Calculated properties

ordered Na0.5Li0.5TiS2 in P21/m, (2,2) superlattice | DFT (PBEsol) | enthalpy of formation: -1.46 eV/atom
Pd-Ag-Zn compound Pd2AgZn in P4/mmm | MACE-MPA-0 (machine-learned potential) | enthalpy of formation: -0.35 eV/atom
La-Al-Y-Ag compound LaAlY2Ag4 in P4/mmm, (1,1) superlattice | DFT (r2SCAN) | enthalpy of formation: -0.21 eV/atom
Zr-Pd-Ga compound ZrPdGa in P63/mmc | hybrid DFT (HSE06) | enthalpy of formation: -0.86 eV/atom